Computed values

[hybrid DFT (HSE06)] wurtzite ZnO (space group P63mc), Cu on Zn's site next to interstitial H, charge +1, spin 1/2, about Cs symmetry, nucleus: Zn with 4 O at 1.96 to 2.02 Å, 3.04 Å from the atom with the most spin, mean of 2 alike: quadrupole coupling constant of ⁶⁷Zn = 7.56 MHz, η_Q = 0.25, integrated spin magnetization in the atom's Voronoi volume = 0.000 electrons, integrated s spin density inside the atomic PAW sphere = -0.001 electrons, p contribution to the site's PAW-sphere spin magnetisation = -0.001 electrons, d-projected spin magnetization within the atom's PAW sphere = 0.001 electrons